Computed values

Crystal & Space group & Theory & K_0 [GPa] \\
\hline
Mn2NbVO7 & Cm & GGA-PBEsol & 108 \\